BiAs$_{3}$ (space group Pmm2); r2SCAN+rVV10; mean Bader atomic volume of bismuth 26.4 Å³; mean Bader atomic volume of arsenic 24.8 Å³
SrPdAs$_{2}$ (space group Cmcm); r2SCAN; mean Bader atomic volume of strontium 19.1 Å³; mean Bader atomic volume of palladium 20.1 Å³; mean Bader atomic volume of arsenic 24.7 Å³
CaPt2Si2 (space group P4/nmm); r2SCAN; mean Bader atomic volume of calcium 12.8 Å³; mean Bader atomic volume of platinum 24.6 Å³; mean Bader atomic volume of silicon 12.4 Å³
Cs$_{3}$(B$_{12}$H$_{12}$)Br (space group R$\bar{3}$m); r2SCAN; mean Bader atomic volume of cesium 38.1 Å³; mean Bader atomic volume of boron 6.7 Å³; mean Bader atomic volume of hydrogen 11.3 Å³; mean Bader atomic volume of bromine 44.4 Å³
Ta$_{4}$MnSi$_{3}$ (space group I4/mcm); r2SCAN; mean Bader atomic volume of tantalum 14.8 Å³; mean Bader atomic volume of manganese 11.8 Å³; mean Bader atomic volume of silicon 16.5 Å³
Rb$_{3}$LiCr$_{2}$O$_{8}$ (space group P$\bar{3}$m1); r2SCAN; mean Bader atomic volume of rubidium 24.0 Å³; mean Bader atomic volume of lithium 3.7 Å³; mean Bader atomic volume of chromium 7.0 Å³; mean Bader atomic volume of oxygen 17.1 Å³
Sc$_{2}$CuAg (space group Fm$\bar{3}$m); r2SCAN; mean Bader atomic volume of scandium 11.9 Å³; mean Bader atomic volume of copper 23.2 Å³; mean Bader atomic volume of silver 27.1 Å³
SrCu$_{4}$Zn$_{4}$ (space group I4/m); r2SCAN; mean Bader atomic volume of strontium 20.9 Å³; mean Bader atomic volume of copper 14.7 Å³; mean Bader atomic volume of zinc 17.7 Å³
RhIr$_{2}$Cu (space group C2/m); r2SCAN; mean Bader atomic volume of rhodium 13.7 Å³; mean Bader atomic volume of iridium 15.2 Å³; mean Bader atomic volume of copper 10.1 Å³
NaCuTiSe$_{3}$ (space group P2$_{1}$/m); r2SCAN; mean Bader atomic volume of sodium 9.9 Å³; mean Bader atomic volume of copper 13.0 Å³; mean Bader atomic volume of titanium 9.8 Å³; mean Bader atomic volume of selenium 31.0 Å³
Mg$_{4}$PdAg (space group F$\bar{4}$3m); r2SCAN; mean Bader atomic volume of magnesium 8.0 Å³; mean Bader atomic volume of palladium 42.8 Å³; mean Bader atomic volume of silver 39.0 Å³
Mg2Rh5B2As (space group P4/mbm); r2SCAN; mean Bader atomic volume of magnesium 5.3 Å³; mean Bader atomic volume of rhodium 17.6 Å³; mean Bader atomic volume of boron 7.5 Å³; mean Bader atomic volume of arsenic 14.6 Å³
HfTi$_{3}$Rh$_{2}$ (space group P4mm); r2SCAN; mean Bader atomic volume of hafnium 17.4 Å³; mean Bader atomic volume of titanium 11.9 Å³; mean Bader atomic volume of rhodium 21.3 Å³
Mg$_{2}$TaN$_{3}$ (space group Cmc2$_{1}$); r2SCAN; mean Bader atomic volume of magnesium 5.3 Å³; mean Bader atomic volume of tantalum 11.8 Å³; mean Bader atomic volume of nitrogen 18.8 Å³
ScAu$_{4}$Zn$_{3}$ (space group P4/mmm); r2SCAN; mean Bader atomic volume of scandium 10.1 Å³; mean Bader atomic volume of gold 21.6 Å³; mean Bader atomic volume of zinc 12.1 Å³
Cd$_{2}$FeNpO$_{6}$ (space group P$\bar{1}$); r2SCAN+U; mean Bader atomic volume of cadmium 15.0 Å³; mean Bader atomic volume of iron 9.2 Å³; mean Bader atomic volume of neptunium 13.8 Å³; mean Bader atomic volume of oxygen 12.7 Å³